Computed values

According to r2SCAN, Hg_Zn in monoclinic Cu2ZnSiSTe3 in Cm, No. 8 (1 in 4) has a ΔE_sub of 0.84 eV.
According to r²SCAN+D3(BJ)-ATM, a (100)-oriented orthorhombic KNa4I5 surface in Immm, No. 71 (4.6 Å film) has a γ_surf of 0.26 J/m2.
According to PET-OMat-S (machine-learned potential), Te_Se (6-fold site) in monoclinic Y4Se3O2 in C2/m, No. 12 (1 in 9) has a ΔE_sub of 1.43 eV.
At the PET-OMAD-S (machine-learned potential) level, tetragonal LaAg3Al in I4mm, No. 107 (remark: doubtful: it relaxed to a cell whose proportions differ from the given one's by over 8%) shows a cell volume per atom of 21.1 Å3/atom.
At the HISS level, a (11-20)-oriented hexagonal NbAu2 surface in P6/mmm, No. 191 (6.9 Å film) shows a workfunction of 5.12 eV.
According to HSE06, a (010)-oriented monoclinic Sc4FeTe surface in C2/c, No. 15 (12.1 Å film) (remark: doubtful: it includes the strain energy of another functional's geometry) has a γ_surf of 0.70 J/m2.
At the HISS level, the (001) surface plane of lisiguangite (CuPtBiS3) (6.2 Å film) shows a VBM depth below vacuum of 5.80 eV.
At the r2SCAN level, trigonal YSc4InN6 in P-3m1, No. 164 shows a lattice constant a of 3.254 Å and a unit cell dimension c of 15.84 Å.
At the PBEsol level, triclinic Fe2Ge8As3P5 in P1, No. 1 shows a formation enthalpy of -0.17 eV atom⁻¹.
According to LDA, tetragonal Al2S2Se in I4_1md, No. 109 has a hole effective mass mh* harmonically averaged over directions of 1.764 mₑ.
At the LDA level, neutral Br_i in trigonal CsYCdBr6 in P312, No. 149 (27-atom cell, from the pure elements) (remark: doubtful: it includes the strain energy of another functional's geometry) shows a ΔEf of 0.16 eV.
At the r2SCAN level, a (100)-oriented tetragonal Np2Rh2In surface in P4/mbm, No. 127 (3.7 Å film) shows a near-Fermi-level density of states (DOS, window half-width ≈ 0.2 eV) of 0.650 states/eV per atom, a spin polarisation of the electronic states near the Fermi level of 11.63 % and a largest atomic spin magnetic moment of 3.956 μ_B.
According to PBEsol, a (101)-oriented tetragonal Ti2TaNi2Al5 surface in P4/mbm, No. 127 (5.3 Å film) has a workfunction of 4.29 eV.
At the WC level, a (110)-oriented cubic TaPtAl surface in F-43m, No. 216 (14.9 Å film) shows a theoretical VBM–CBM gap of 0.00 eV.
At the r2SCAN level, Ca3SiO4Br2 in P-1 shows a cell volume per atom of 18.0 Å3/atom.
According to r2SCAN, a (100)-oriented orthorhombic TaPd3 surface in Pmmn, No. 59 (11.3 Å film) has an average nearest-neighbor distance of 2.680 Å, a height difference between the highest and lowest nuclei in the film of 9.230 Å and a minimum nearest-neighbour distance of 2.605 Å.
At the PBEsol level, a (001)-oriented orthorhombic Hf5TaRu6 surface in Immm, No. 71 (6.8 Å film) shows a near-Fermi-level density of states (DOS, window half-width ≈ 0.2 eV) of 0.659 states/eV per atom.
According to LDA, tetragonal TiTaNb2Co8 in P-4m2, No. 115 has a near-Fermi-level density of states (DOS, window half-width ≈ 0.4 eV) of 1.466 states/eV per atom.
According to LDA, triclinic BiTeSe4 in P-1, No. 2 has a near-Fermi-level density of states (DOS, window half-width ≈ 0.2 eV) of 0.557 states/eV per atom.
At the PET-OMAD-S (machine-learned potential) level, the (10-10) surface of Ti3Al in P63/mmc (14.8 Å film) shows a γ_surf of 2.13 J/m2.
Experimentally, Ag2GeS3 (Cmc21) has a formation enthalpy of -198 kJ/mol (298 K, EMF). At the MACE-MPA-0 (machine-learned potential) level, monoclinic Ag2GeS3 in P2_1/c, No. 14 shows a formation enthalpy of -0.23 eV atom⁻¹.
According to r2SCAN, cubic Fe14CoPt in Pm-3m, No. 221 has a lattice constant a of 5.764 Å.
At the PBEsol level, neutral V_Ca (4-fold site) in orthorhombic Ca5NbN4F2 in Amm2, No. 38 (36-atom cell, from the pure elements) shows a ΔEf of 0.88 eV.
At the PBEsol level, a neutral Ni-on-Zn antisite in ZrNi2Zn3 in P6/mmm (36-atom cell, from the pure elements) shows a ΔEf of 0.18 eV.
At the r2SCAN level, a (110)-oriented tetragonal VPt surface in P4/mmm, No. 123 (13.2 Å film) shows a workfunction of 4.76 eV.
At the PBEsol level, Cd_Ag in triclinic AgAuS2 in P-1, No. 2 (1 in 9) shows a ΔE_sub of -0.64 eV.
At the r2SCAN level, Cd_Al in tetragonal ZrAl2Si in I4/mmm, No. 139 (1 in 18) shows a near-Fermi-level density of states (DOS, window half-width ≈ 0.4 eV) of 0.335 states/eV per atom.
According to r²SCAN+D3(BJ), neutral V_S (site 2 of 5) in trigonal Hf2Zr2S5Se3 in P3m1, No. 156 (36-atom cell, from the pure elements) has a ΔEf of 4.45 eV.
At the MACE-MPA-0 (machine-learned potential) level, tetragonal Ti2CO in I4_1/amd, No. 141 shows a single-crystal elastic constant C44 of 129.2 GPa, a ν (Hill average) of 0.224, a vL (polycrystal) of 9.055 km s⁻¹, a polycrystalline transverse sound velocity of 5.399 km s⁻¹ and a Debye temperature from elastic constants of 823.3 K.
As measured, CaZrO3 (Pnma) has a formation enthalpy of -1766.9 kJ/mol, or -3.6625 eV/atom (298 K). At the MACE-MPA-0+D3(BJ) (machine-learned potential) level, rhombohedral calcium zirconium trioxide (CaZrO3) in R3c, No. 161 shows a formation enthalpy of -3.49 eV atom⁻¹.
According to PBEsol, Cu_Ni (5-fold site) in orthorhombic Y2CoNi3As4 in C222, No. 21 (1 in 9) (remark: doubtful: it relaxed to a cell whose proportions differ from the given one's by over 8%) has a near-Fermi-level density of states (DOS, window half-width ≈ 0.4 eV) of 0.523 states/eV per atom, a spin polarisation of the electronic states near the Fermi level of -13.82 %, a net spin magnetisation per cell of 1.978 μ_B and a largest atomic spin magnetic moment of 0.570 μ_B.
According to PBEsol, monoclinic La2Ir2Al3 in C2/m, No. 12 has a cell volume per atom of 20.3 Å3/atom.